We ran DFT (r2SCAN) on Ca₂Co₃Ir₂B₄ in No. 69 and found that its avg. Bader vol. (Ca) is 11.9 Å^3, its avg. Bader vol. (Co) is 12.1 Å^3, its avg. Bader vol. (Ir) is 17.9 Å^3 and its avg. Bader vol. (B) is 9.4 Å^3.
We ran DFT (r2SCAN) on CsLi₆BiO₆ in No. 166 and found that its avg. Bader vol. (Cs) is 27.6 Å^3, its avg. Bader vol. (Li) is 3.0 Å^3, its avg. Bader vol. (Bi) is 12.9 Å^3 and its avg. Bader vol. (O) is 16.2 Å^3.
When Sc₁₁Ir₄ in No. 225 is calculated with DFT (r2SCAN), the avg. Bader vol. (Sc) is 12.4 Å^3 and the avg. Bader vol. (Ir) is 40.1 Å^3.
We ran DFT (r2SCAN) on GeV₄Se₄S₄ in No. 216 and found that its avg. Bader vol. (Ge) is 16.3 Å^3, its avg. Bader vol. (V) is 10.0 Å^3, its avg. Bader vol. (Se) is 26.6 Å^3 and its avg. Bader vol. (S) is 22.8 Å^3.